YFeB (P4/nmm), at 4 GPa; DFT-LDA; average DOS within approximately ±0.2 eV of the Fermi level 1.028 states/eV per atom; maximum local spin moment 0.000 μ_B
tetragonal Ge3Pb6Sn (No. 119); TPSS; formation energy from the elements 0.32 eV per atom